Computed values

GGA-PBEsol gives La$_{2}$W$_{4}$Si$_{3}$GeC$_{2}$ in I4mm, No. 107 a calculated band gap of 0.00 eV.

DSH gives Na$_{2}$SrPbI$_{6}$ in R3, No. 146 a calculated band gap of 5.13 eV.

HSE06 hybrid DFT predicts that InTaSe$_{4}$ in P2/c, No. 13 (remark: doubtful) has a calculated band gap of 0.23 eV.

HSE06 hybrid DFT gives Ag$_{2}$Sb$_{2}$O$_{7}$ in C2/m, No. 12 a calculated band gap of 0.00 eV.

GGA-PBEsol predicts that La2NiCuGe2 in P-6m2 has a calculated band gap of 0.00 eV.

PBEsol+DMFT gives Heusler MnCo$_{2}$Sn (-3% biaxial strain in the (001) plane) a calculated band gap of 0.00 eV.

HSE06+D3(BJ) predicts that AgAuS in P21/m has a calculated band gap of 0.56 eV.

DD-r²SCANH predicts that InAl$_{2}$N$_{3}$ in I$\bar{4}$m2, No. 119 has a calculated band gap of 3.44 eV.

DD-r²SCANH predicts that Ag$_{3}$CuCl$_{4}$ in I$\bar{4}$2m, No. 121 (+1.2% biaxial strain in the (100) plane) has a calculated band gap of 3.10 eV.

HSE06 hybrid DFT predicts that W2VSi2Ge in Cmmm has a calculated band gap of 0.00 eV.

SCAN+rVV10 predicts that SbS$_{2}$ in C2/m, No. 12 (+0.5% biaxial strain in the (001) plane) has a calculated band gap of 0.98 eV.

GGA-PBEsol gives zinc-blende indium bismuthide a calculated band gap of 0.00 eV.

r²SCAN+SOC gives La$_{2}$AgC in R$\bar{3}$m, No. 166 (on the lattice of Y2AgC) a calculated band gap of 0.00 eV.

rVV10 gives 2H-niobium diselenide (+3% biaxial strain in the (0001) plane) a calculated band gap of 0.00 eV. When unstrained NbSe2 (P63/mmc) is measured, the band gap is 0 eV (a metal, no gap).

N12-SX predicts that PbCdSSe in C2/m, No. 12 has a calculated band gap of 1.31 eV.

mTASK gives TiAuIn in F-43m (+1% biaxial strain in the (001) plane) a calculated band gap of 0.63 eV.

TM gives SrMgCu$_{2}$Si$_{2}$ in P$\bar{3}$m1, No. 164 (on the lattice of SrMgPt2Si2) (remark: doubtful: the cell isn't fully relaxed) a calculated band gap of 0.00 eV.

HSE06 hybrid DFT predicts that KNaZn$_{2}$Bi$_{2}$ in P4mm, No. 99 has a calculated band gap of 0.00 eV.

HSE06 hybrid DFT gives CsMg$_{2}$Cd$_{2}$As$_{3}$ in Pmmm, No. 47 a calculated band gap of 1.35 eV.

HSE12 gives CuAgHgSnSe4 in I-4 a calculated band gap of 0.67 eV.

DFT-LDA gives TiRuCoGa in F-43m a calculated band gap of 0.00 eV.

rev-vdW-DF2 gives Mn$_{2}$FeRu in Pmm2, No. 25 (at 4 GPa) a calculated band gap of 0.00 eV.

rVV10 predicts that LaY$_{3}$O$_{4}$Br$_{2}$I$_{2}$ in I4mm, No. 107 has a calculated band gap of 3.36 eV.

GGA-PBEsol predicts that BaSrAgBi in F$\bar{4}$3m, No. 216 (+1.5% biaxial strain in the (111) plane) has a calculated band gap of 0.00 eV.